Simulation summary

According to DFT (LDA), perovskite NdScO3 (stress-free, space group Pnma, pseudocubic axes a ≤ b ≤ c, single domain at 0 K and fixed strain) has a smallest principal component of the static permittivity tensor of 21.9, a second-largest principal static dielectric constant of 23.6 and a maximum static dielectric eigenvalue ε_max of 25.6.